Task: estimate the r2SCAN result for half-Heusler AlLiSi (600 K).
Answer: cubic-to-harmonic force ratio in percent at classical thermal displacements 27, four-phonon percentage of the total scattering rate of heat-carrying phonons 11 and percentage contribution of tunneling to thermal conductivity 2

Q: What does r2SCAN+rVV10 give for Al$_{2}$GaTe$_{3}$ (C2/m) (300 K)?
A: The cubic-to-harmonic force ratio in percent at classical thermal displacements is 18, the four-phonon percentage of the total scattering rate of heat-carrying phonons is 9 and the percentage contribution of tunneling to thermal conductivity is 1.

Task: estimate the r2SCAN result for Rb2LiPO4 (Cmc21) (at 300 K).
Answer: cubic-to-harmonic force ratio in percent at classical thermal displacements 16, four-phonon percentage of the total scattering rate of heat-carrying phonons 20 and percentage contribution of tunneling to thermal conductivity 19

Q: What does r2SCAN+U give for AlCrMgO$_{4}$ (Imma) (300 K)?
A: The cubic-to-harmonic force ratio in percent at classical thermal displacements is 13, the four-phonon percentage of the total scattering rate of heat-carrying phonons is 2 and the percentage contribution of tunneling to thermal conductivity is 1.